AM05 run on BaSrZr₂O₆ (No. 25) finished: volume per atom = 14.5 Å³ per atom